With r²SCAN+rVV10, we obtain for the (0001) surface of Sn2Se3 (R-3m) (slab: large) an O adsorption energy with the functional used in this calculation of 1.86 eV, an energy of adsorption of OOH using the density functional chosen for this attempt of 5.14 eV and an E_ads(O) − E_ads(OOH) (functional of the try) of -3.28 eV.